Simulation summary

Formula & Space group & Functional & Remark & ΔEf [eV atom⁻¹] \\
\hline
tetragonal Ti2NbMg & P4/mmm, No. 123 & SOGGA11 & - & 0.08 \\
tetragonal In4PAsN2 & P-42m, No. 111 & SG4 & - & 0.13 \\
trigonal RbMoSO6 & P312, No. 149 & DFT-HSE06 & doubtful: it includes the strain energy of another functional's geometry & -1.41 \\
orthorhombic CsAuCdTe2 & Cmme, No. 67 & DFT (LDA) & doubtful: it includes the strain energy of another functional's geometry & -0.49 \\
Fe3PdB2 & Fmm2 & DFT-HSE06 & - & -0.10 \\
tetragonal Ba2ZnAl & P4/mmm, No. 123 & DFT-r2SCAN & - & -0.11 \\
cubic YbPdLi4 & F-43m, No. 216 & MACE-MPA-0 (machine-learned potential) & - & -0.11 \\
cubic Ni4AlGe3 & Im-3m, No. 229 & DFT-PBEsol & - & -0.26 \\
tetragonal Pt3RhCu2Al6 & I4mm, No. 107 & r²SCAN+SOC & - & -0.76 \\
Na2SCl4IBr & I4 & DFT (LDA) & doubtful: it includes the strain energy of another functional's geometry & -1.03 \\
SrMg2CuGa & I4mm & MS2 & - & -0.17 \\
Zn3S2Te & P63mc & DFT-PBEsol & - & -0.62 \\